Task: estimate the rev-vdW-DF2//r2SCAN+rVV10 result for the reaction Zn-O-H* + SiH3(NiPr2) → Zn-O-SiH3* + HNiPr2 (next cycle's ligand exchange; following O-H* + ZnMe2 → O-ZnMe* + CH4 and then O-ZnMe* + H2O → O-Zn(OH)* + CH4; the grafted Zn is bonded to one O and one OH of the surface) on α-cristobalite SiO₂(101) with a single-silanol surface concentration of 4.9 × 10¹⁴ cm⁻² (lateral cell size 1.63 nm²) (remark: r2SCAN+rVV10 missed its lab check on barriers; a barrierless path may exist; a lower path may exist; the reference surface relaxed to a lower form).
Answer: activation energy from the adsorbed state 0.46 eV, relative energy of the TS (separated reactants = 0) -0.27 eV, reverse activation energy relative to the adsorbed products 0.68 eV and overall kinetic barrier (largest E_later − E_earlier over all pairs of states, counting desorption) 0.46 eV

Task: estimate the DFT-HSE06 result for substitutional Hg on the Hf site in monoclinic HfO₂ (charge -3, spin 1/2, about C1 symmetry, nucleus: O with 2 Hf at 1.93 to 2.02 Å and 1 Hg at 2.31 Å, 2.31 Å from the atom with the most spin) (remark: this charge is never the stable one).
Answer: p-projected spin magnetization within the atom's PAW sphere 0.031 electrons